Simulation summary

tetragonal VNi2Si3 (space group I-42d) by DFT (PBEsol) → total magnetic moment per atom 0.13 μB per atom
CrFe5Cu2 (space group I4/mmm) by r2SCAN meta-GGA (remark: doubtful) → C44 77.64 GPa, maximum local spin moment 3.103 Bohr magnetons
SnPtS2Te2 (space group P2/m), on the lattice of TiPtS2Te2 by DFT-LDA (remark: doubtful: it relaxed to a cell whose proportions differ from the given one's by over 8%) → D(E) averaged from about 0.2 eV below to about 0.2 eV above E_F 0.374 states/eV per atom
delta2-MoN, P = 1.5 GPa by r2SCAN meta-GGA → unit-cell edge length a 2.846 Å, cell parameter along the c axis 5.679 Å, ρ_calc 9.165 g/cm3, mean NN distance 2.172 Å, average distance from the Mo site to its 6 nearest neighbors 2.172 Å; vs experimental value: MoN (hexagonal) at ambient pressure: density = 9.2 g/cm³ (298 K)
hexagonal InBi (space group P-6m2), uniaxially strained by -2% along [0001] by r2SCAN meta-GGA (remark: doubtful: the k-mesh, or the interpolation on it, may be too coarse) → cell parameter along the c axis 5.823 Å
MnAg6Pt2 (space group Immm), no spin by r2SCAN meta-GGA → D(E) averaged from about 0.4 eV below to about 0.4 eV above E_F 0.924 states/eV per atom
orthorhombic BaGe6 (space group Cmcm) by HSE06 hybrid DFT → formation enthalpy -0.15 eV per atom
hexagonal CaGa2Bi2 (space group P6_3/mmc) by DFT (PBEsol) → C33 62.77 GPa, C44 22.62 GPa, Hill-averaged Poisson ratio 0.269, speed of sound (longitudinal, polycrystalline) 3.231 km s⁻¹, speed of sound (shear waves, polycrystal) 1.816 km s⁻¹, elastic-constant Debye temperature T_D 194.8 K
cubic AgZn5 (space group F-43m) by WC → D(E) averaged from about 0.2 eV below to about 0.2 eV above E_F 0.308 states/eV per atom
orthorhombic Nb4Ru2CoCu (space group Amm2) by PET-OMat-S (machine-learned potential) → formation enthalpy -0.05 eV per atom
monoclinic C4H8N2O4 (space group C2/m), sheared by +2.4% between the [100] and [010] axes by OFR2 (remark: doubtful) → effective mass of electrons 1.84 m₀
Eu2MnH6 (space group P-3m1) by r2SCAN meta-GGA (remark: doubtful: it relaxed to a cell whose proportions differ from the given one's by over 8%) → total magnetic moment per atom 2.07 μB per atom
orthorhombic Ca2SnO4 (space group Pbam) by PBEsol+D3(BJ) → effective mass of electrons 0.37 m₀
orthorhombic Ta2MoO8 (space group Cmm2) by r2SCAN meta-GGA → formation enthalpy -2.73 eV per atom
cubic CsRbV2N4 (space group F-43m), (001)-plane biaxial strain: -1.2% by r2SCAN meta-GGA → computed direct band gap 0.771 eV
monoclinic HfTaTi2O8 (space group C2/m), (001)-plane biaxial strain: +3% by r2SCAN meta-GGA → unit-cell edge length a 9.699 Å, length of lattice vector b 6.356 Å, cell parameter along the c axis 4.531 Å, ρ_calc 6.934 g/cm3, mean NN distance 2.013 Å, smallest first-neighbour distance of oxygen 2.003 Å